Q: What does r2SCAN+rVV10 give for strontium arsenide (Sr₂As) (space group No. 166) (remark: the magnetic order is undecided)?
A: The net magnetic moment μ is 0.27 μB/atom.